Computed values

Within TASK, a (001)-oriented MgAgF4 surface (P2_1/c) (8.1 Å thin film) is found to have a WF of 6.9 eV. Within SOGGA, the (100) surface of Hf2CuIn (I4/mmm) (11.0 Å film) is found to have a WF of 4.0 eV. Within TM, neutral Va_S (next to 1 Hf and 2 Sn) in a sheet of HfSn2S3Se3 (cell size N_atoms = 27) is found to have a WF of 5.0 eV. The (100) surface of CrMnAl (I4mm) (4.2 Å film) was studied in GGA-PBEsol (remark: doubtful: the cell's symmetry or starting geometry may have kept it from a lower structure), where its WF equals 3.8 eV. a (001)-oriented Nb4SbSe8 surface (F-43m) (5.3 Å thin film) was studied in HSE (remark: doubtful), where its WF equals 5.1 eV. Within MS-PBEl, a (100)-oriented Ni5Cu6 surface (C2/m) (12.2 Å thin film) is found to have a WF of 4.5 eV. The (010) surface of IrNi5Zn6 (Cmmm) (6.1 Å film) was studied in GGA-PBEsol, where its WF equals 4.8 eV. a (110)-oriented Ti3Ru surface (Fm-3m) (4.4 Å thin film) was studied in BEEF-vdW (remark: doubtful), where its WF equals 4.2 eV. a (010)-oriented SrAg2In5 surface (Immm) (12.2 Å thin film) was studied in HSE, where its WF equals 4.0 eV. a (001)-oriented SrZnGa2 surface (Cmcm) (10.1 Å thin film) was studied in r2SCAN+D3(BJ), where its WF equals 4.1 eV. a (110)-oriented TiNb surface (Pm-3m) (4.6 Å thin film) was studied in MS0, where its WF equals 4.4 eV. a (110)-oriented Sc3Ru2Al surface (P4/mmm) (6.9 Å thin film) was studied in GGA-PBEsol, where its WF equals 4.2 eV. Within r²SCAN, a (0001)-oriented Ni3AuBi8 surface (R-3) (3.7 Å thin film) is found to have a WF of 3.9 eV. Within r²SCAN, a (10-10) film of Sr2Ag6Sn (about 10 Å thick (on the ordered crystal's own axes), with Cu for the outermost Ag) is found to have a WF of 2.8 eV. Within HSE, a (100)-oriented TiTa surface (Cmmm) (9.3 Å thin film) is found to have a WF of 4.9 eV. A sheet of PdTaF6 was studied in GGA-PBEsol, where its WF equals 6.1 eV.